Simulation summary

a mean-field microkinetic model on RPBE//rev-vdW-DF2 (worse than guessing on published processes) run on RuAl thermal ALD recipe (dose 1: RuO4, dose 2: Al(CH3CH(CH2)CH3)3, starting surface: Al-terminated RuAl(100)), doses: 10 Pa for 2 s then 100 Pa for 10 s, with 5 s purges (remark: this model missed its lab check; saturation is unsure, as dense layers rebuild the surface; no growth of RuAl, with solid Al2O3 favoured; that may be false, as this functional puts deposition too far uphill; not yet steady) finished: net Al deposition per ALD cycle at 300 °C = -0.022 atoms/nm², net Ru deposition per ALD cycle at 300 °C = 0.00 atoms/nm²
a mean-field microkinetic model on optB88-vdW//rev-vdW-DF2 (worse than guessing on published processes) run on thermal ALD of Al3Sc on Al/Sc-terminated Al3Sc(111) from Sc(acac)3, then AlH3(N(CH3)3), doses: 10 Pa for 2 s then 100 Pa for 10 s, with 5 s purges, acac: acetylacetonate (remark: this model missed its lab check; the model has no sink for the precursor's carbon, so any that stays limits growth; saturation is unsure, as dense layers rebuild the surface; the cycles deposit an excess of the co-reactant's metal, with solid Al2O3 favoured; the co-reactant alone keeps depositing its own metal) finished: net Al deposition per ALD cycle at 100 °C = 29000 atoms/nm², net Sc deposition per ALD cycle at 100 °C = 0.00 atoms/nm², net Al deposition per ALD cycle at 200 °C = 1.8e+06 atoms/nm², net Sc deposition per ALD cycle at 200 °C = 0.00 atoms/nm²
a mean-field microkinetic model on rev-vdW-DF2 (worse than guessing on published processes) run on thermal ALD of NiAl on Al/Ni-terminated NiAl(110) from Ni(CO)4, then Al(C2H5)3, doses: 10 Pa for 2 s then 100 Pa for 10 s, with 5 s purges (remark: this model missed its lab check; growth from the precursor alone may be false; the model has no sink for the precursor's carbon, so any that stays limits growth; the cycles deposit an excess of the co-reactant's metal, with solid C favoured; the co-reactant alone keeps depositing its own metal; the precursor alone deposits more if its residues can form a compound) finished: net Al deposition per ALD cycle at 400 °C = 2.4 atoms/nm², net Ni deposition per ALD cycle at 400 °C = 0.11 atoms/nm²
a mean-field microkinetic model on r2SCAN+rVV10//rev-vdW-DF2 (worse than guessing on published processes) run on thermal ALD of CuAl2 on Al-terminated θ-CuAl2(001) from Cu(hfac)2, then Al(CH3)3, then H2, doses: 10 Pa for 2 s then 100 Pa for 10 s then 100 Pa for 10 s, with 5 s purges, hfac: hexafluoroacetylacetonate (remark: this model missed its lab check; the precursor already loosens a ligand as it lands; the model has no sink for the precursor's carbon, so any that stays limits growth; saturation is unsure, as dense layers rebuild the surface; the cycles deposit an excess of the co-reactant's metal, off the film's composition, with solid Al2O3 favoured; the co-reactant alone keeps depositing its own metal) finished: net Al deposition per ALD cycle at 400 °C = 37 atoms/nm², net Cu deposition per ALD cycle at 400 °C = 0.64 atoms/nm²
a mean-field microkinetic model on r2SCAN+rVV10//rev-vdW-DF2 (worse than guessing on published processes) run on thermal ALD of RhAl on Al/Rh-terminated RhAl(110) from [RhCl(CO)2]2, then Al(C2H5)3, doses: 10 Pa for 2 s then 100 Pa for 10 s, with 5 s purges (remark: this model missed its lab check; growth from the precursor alone may be false; the model has no sink for the precursor's carbon, so any that stays limits growth; unlimited, CVD-like growth from an endless supply of gas, off the film's composition, with solid C favoured; the amount may depend on the film's assumed reach) finished: net Al deposition per ALD cycle at 400 °C = 130 atoms/nm², net Rh deposition per ALD cycle at 400 °C = 59 atoms/nm²
a mean-field microkinetic model on optB88-vdW//rev-vdW-DF2 (worse than guessing on published processes) run on three-step thermal ALD of IrAl with IrH(PF3)4, Al(CH3)3 and H2 pulses, in that order, on IrAl(110) with mixed Al–Ir termination, doses: 10 Pa for 2 s then 100 Pa for 10 s then 100 Pa for 10 s, with 5 s purges (remark: this model missed its lab check; growth from the precursor alone may be false; no growth of IrAl, with solid C favoured; that may be false, as this functional puts deposition too far uphill; not yet steady) finished: net Al deposition per ALD cycle at 200 °C = 0.022 atoms/nm², net Ir deposition per ALD cycle at 200 °C = 0.00 atoms/nm²
a mean-field microkinetic model on RPBE//rev-vdW-DF2 (worse than guessing on published processes) run on AB-type thermal ALD of CoAl on Al/Co-terminated CoAl(110) (A = Co2(CO)8, B = Al(CH3CH(CH2)CH3)3), doses: 10 Pa for 2 s then 100 Pa for 10 s, with 5 s purges (remark: this model missed its lab check; growth from the precursor alone may be false; the model has no sink for the precursor's carbon, so any that stays limits growth; unlimited, CVD-like growth from an endless supply of gas, off the film's composition, with solid C favoured) finished: net Al deposition per ALD cycle at 400 °C = 0.00 atoms/nm², net Co deposition per ALD cycle at 400 °C = 160000 atoms/nm²
a mean-field microkinetic model on RPBE//rev-vdW-DF2 (worse than guessing on published processes) run on TiAl thermal ALD recipe (first pulse: TiF4, second pulse: Al(C2H5)3, substrate: Al-terminated γ-TiAl(110)), doses: 10 Pa for 2 s then 100 Pa for 10 s, with 5 s purges (remark: this model missed its lab check; saturation is unsure, as dense layers rebuild the surface; no growth of TiAl, with solid TiC favoured; that may be false, as this functional puts deposition too far uphill; not yet steady) finished: net Al deposition per ALD cycle at 200 °C = -0.098 atoms/nm², net Ti deposition per ALD cycle at 200 °C = -0.079 atoms/nm²